{"formula": "Fe3N2", "sg": "R-3c, No. 167", "case": "120-degree spin ordering", "xc": "hybrid DFT (HSE06)", "remark": "doubtful: it includes the strain energy of another functional's geometry", "energy relative to the FM-initialized state [meV per Fe atom]": -187.7}
{"formula": "Fe3In", "sg": "P6_3/mmc, No. 194", "case": "uud state", "xc": "rMS-RPBEl", "remark": "doubtful", "energy relative to the FM-initialized state [meV per Fe atom]": 258.4}
{"formula": "Al6FeGa2", "sg": "P-62m, No. 189", "case": "uud state", "xc": "LDA (VWN)", "remark": "doubtful: it includes the strain energy of another functional's geometry", "energy relative to the FM-initialized state [meV per Fe atom]": -1.536}
{"formula": "Bi2Fe", "sg": "I4/mcm, No. 140", "case": "uudd state", "xc": "DFT (r2SCAN)", "remark": "doubtful", "energy relative to the FM-initialized state [meV per Fe atom]": 61.62}
{"formula": "Sr3Fe3Si2NbO14", "sg": "P321", "case": "spins up-up-down", "xc": "DFT (LDA)", "energy relative to the FM-initialized state [meV per Fe atom]": -78.86}
{"formula": "Fe2Ru2V3", "sg": "C2/m, No. 12", "case": "120° spiral magnetic order", "xc": "DFT (r2SCAN)", "remark": "doubtful", "energy relative to the FM-initialized state [meV per Fe atom]": 183.0}
{"formula": "Fe4NbRh", "sg": "F-43m, No. 216", "case": "uudd state", "xc": "SCAN+rVV10", "remark": "doubtful", "energy relative to the FM-initialized state [meV per Fe atom]": 286.3}
{"formula": "CoCuFeGeSn", "sg": "Pmma, No. 51", "case": "90° spiral magnetic order", "xc": "DFT (LDA)", "remark": "doubtful", "energy relative to the FM-initialized state [meV per Fe atom]": 4.872}
{"formula": "FePd3B4", "sg": "Pmm2", "case": "spins 120° spiral", "xc": "AM05", "remark": "doubtful", "energy relative to the FM-initialized state [meV per Fe atom]": -0.168}
{"formula": "Al3FeZr2", "sg": "R-3m, No. 166", "case": "uudd state", "xc": "DFT (r2SCAN)", "remark": "doubtful", "energy relative to the FM-initialized state [meV per Fe atom]": 39.08}
{"formula": "FePdSb", "sg": "P4/nmm", "case": "spins up-down-up-down", "xc": "DFT (r2SCAN)", "remark": "doubtful", "energy relative to the FM-initialized state [meV per Fe atom]": 305.7}
{"formula": "FeIr2", "sg": "P-3m1, No. 164", "case": "120° spiral magnetic order", "xc": "DFT (LDA)", "remark": "doubtful", "energy relative to the FM-initialized state [meV per Fe atom]": -44.94}
{"formula": "hcp Fe", "sg": "P63/mmc", "case": "spins up-up-down", "xc": "WC", "remark": "doubtful: it includes the strain energy of another functional's geometry", "energy relative to the FM-initialized state [meV per Fe atom]": -0.02}
{"formula": "TiFe2In", "sg": "P4/mmm", "case": "spins up-up-down-down", "xc": "AM05", "remark": "doubtful: it includes the strain energy of another functional's geometry", "energy relative to the FM-initialized state [meV per Fe atom]": 7.445}
{"formula": "BaFe2O6Sr", "sg": "P4/mmm, No. 123", "case": "uud state", "xc": "DFT (r2SCAN)", "remark": "doubtful", "energy relative to the FM-initialized state [meV per Fe atom]": 29.24}
{"formula": "B2FeOs2Zr", "sg": "Cmmm, No. 65", "case": "uud state", "xc": "DFT (r2SCAN)", "remark": "doubtful", "energy relative to the FM-initialized state [meV per Fe atom]": 23.24}